crystal & space group & method & heat of formation [eV/atom] \\
\hline
CdGeAsP & I2$_{1}$2$_{1}$2$_{1}$ & HSE06 & -0.2 \\